formula & space group & case & method & phonon thermal conductivity along the c axis at 300 K from r2SCAN Boltzmann transport calculations [W/(m K)] \\
\hline
Nb$_{3}$LaS$_{6}$ & P6$_{3}$22 & temperature: 300 & r2SCAN+rVV10 & 4.18 \\
GaAlP2 & P3m1 & temperature: 300, grain: 20 & r²SCAN & 44.61 \\
Be$_{4}$HgTeSe$_{3}$ & R3m & temperature: 300 & r²SCAN & 3.51 \\
GaLiGe$_{2}$Si$_{5}$As$_{2}$ & P31m & temperature: 300 & r2SCAN+rVV10 & 2.13 \\